Si nitride Si-N bond cleavage by HF + H3O⁺ (Si(NH2)3-NH2 cluster, water as solvent), explicit solvation by 3 extra waters, 1 molar etchant in preassociated form, associative channel
functional: ωB97M-V/C-PCM//B3LYP-D4
remark: this method missed its lab check; the change with temperature is unreliable; ωB97M-V's Si-N barriers are far below those from measured etch rates
log10 of the Eyring rate constant per bond (s⁻¹) at 80 °C and 1 M preassociated etchant: 7.8

oxygen vacancy near the a-SiO2/a-InGaZnO4 interface, 1.6 Å into the amorphous SiO2 from interface 1, total charge +1, reaction: H in the O vacancy → the vacancy + H on a nearby anion
functional: r²SCAN
remark: one path at one site in one model; may include a change elsewhere in the stack; not checked against measurements
activation barrier in the forward direction: 2.04 eV
reverse barrier: 2.20 eV
EFS − EIS: -0.16 eV

C adatom on Ru(0001) precovered with 11.8 O atoms per nm², simulation cell of 1.02 nm² in the surface plane
functional: rev-vdW-DF2
Bader charge on the adsorbate (net): -0.44 e
change in work function due to adsorption: 0.14 eV
largest harmonic frequency of the adsorbed species: 622 1/cm

amorphous 3:1:2 indium-gallium-zinc oxide, In atom (bonded to 6 O; 2.45 Å from the defect) at interstitial H (charge -1; as a hydroxyl; nearest metals Zn at 2.2 Å, In at 2.5 Å, In at 2.7 Å, Ga at 3.3 Å and Ga at 3.3 Å)
functional: LAK on r2SCAN geometries
remark: such values missed their lab check, which had only other elements; a learned potential made the glass; the structure isn't a minimum in HSE06; it may ionize in a larger cell; metals trap two of the electrons, and in HSE06 such forms are almost never as stable as charge +1; includes a lasting rearrangement of the glass
¹¹⁵In C_Q: 291 MHz

aqueous cleavage of the B-O bond of [B(OH)3-OSiH3]⁻ (a cluster model of borosilicate glass) by H3PO4, explicit solvation by 3 extra waters, 1 molar etchant, dissociative channel
functional: PBE0-D3(BJ)/SMD//B3LYP-D4
remark: this method missed its lab check; the change with temperature is unreliable
log10 of the per-bond transition state theory rate in s⁻¹ at 80 °C in 1 M etchant: 6.3
log10 of the per-bond transition state theory rate in s⁻¹ at 160 °C in 1 M etchant: 7.5

(2×1) Si(100) with one fluorine atom chemisorbed on each atom of the surface dimers, etch step (*Si)2(*SiF)Si• + XeF2(g) → (*Si)2(*SiF)SiF + XeF(g) (the dangling bond taking F from XeF2), periodic slab with a lateral area of 1.18 nm²
functional: r2SCAN+rVV10
ZPE(adsorbed reactant state) − ZPE(separated reactants): 0.01 eV
ZPE(separated products) − ZPE(separated reactants): 0.00 eV

monoclinic ZrO2 [P21/c], La on Zr's site, charge -1
functional: r²SCAN
Bader partial charge q on one oxygen atom lying 2.2 Å from the defect center: -1.30 e
net Bader charge of one oxygen atom located 2.3 Å from the center of the defect, for the lower-valued of 2 kinds of site there: -1.35 e
Bader charge on a single O atom at 2.3 Å from the defect centre, the higher of 2 distinct values there: -1.29 e
q_Bader(O) at 2.4 Å from the defect centre (mean of 3 atoms, lower-valued of 2 distinct sets there): -1.35 e
Bader charge on a single O atom at 2.4 Å from the defect centre, the higher of 2 distinct values there: -1.29 e
Bader partial charge q on one zirconium atom lying 3.4 Å from the defect center: 2.64 e

Al2O3/InP(001) stack (In-terminated substrate), Al atom (bonded to 4 O at 1.75 to 1.84 Å; 1.1 Å into the amorphous Al2O3 from the interface) in a stack
functional: HSE
remark: one small model of the interface
ground-state Al partial charge from intrinsic atomic orbitals: 1.32 e